Simulation summary

Calculations on HfZrPtTe5S (Cm) with vdW-DF-cx (remark: doubtful: it includes the strain energy of another functional's geometry) yield an excess enthalpy over a mechanical mixture of Cm HfZrPtS$_6$ and Cm HfZrPtTe$_6$ of 35.87 meV atom⁻¹.